Calculations on LaCoGeSi2 (I4mm) with r2SCAN meta-GGA yield a formation energy of -0.6 eV/atom.

Calculations on RbNaSrBr4 (P21/m) with r2SCAN+rVV10 yield a formation energy of -2.0 eV/atom.

With r2SCAN meta-GGA, we obtain for Ti11Co4Al9 (Cmmm) a formation energy of -0.5 eV/atom.

Calculations on La2Rh4GaSn3 (P-4m2) with r2SCAN meta-GGA yield a formation energy of -0.8 eV/atom.

Calculations on Sr2Cu(BO3)2 (C2/m) with r2SCAN+U yield a formation energy of -2.7 eV/atom.

Calculations on C18H28CuN6O10 (P-1) with r2SCAN+rVV10 yield a formation energy of -0.3 eV/atom.

With r2SCAN+rVV10, we obtain for RbAcSeS (R3m) a formation energy of -2.1 eV/atom.

Calculations on Ba3CeTh2P6 (C2/m) with r2SCAN+rVV10 yield a formation energy of -1.5 eV/atom.

Calculations on CaPd2Sn (P63/mmc) with r2SCAN meta-GGA yield a formation energy of -0.7 eV/atom.

With r2SCAN meta-GGA, we obtain for Ti2Mn2C3 (C2/m) a formation energy of -0.5 eV/atom.

Calculations on La8NiSn2 (C2/m) with r2SCAN meta-GGA yield a formation energy of -0.4 eV/atom.

With r2SCAN meta-GGA, we obtain for Y2Au4ZnIn (P4/mmm) a formation energy of -0.7 eV/atom.